Calculated properties

[RPBE] Ti replacing Co at the commensurate interface of B20 CoSi(001) with O-terminated α-quartz SiO2(0001), one solute atom per 1.54 nm², matched at 8:7 surface cells, rotated by 0°, SiO2 strained by 2.9% and 1.8% (remark: not checked against measurements; an idealized interface, with no sites tried inside the SiO2; the partner has distorted; the host has moments that may be an artifact; the interface was relaxed in a higher electronic state): solute segregation energy to the energetically preferred site from a substitutional site in bulk CoSi (negative if bound) = -2.77 eV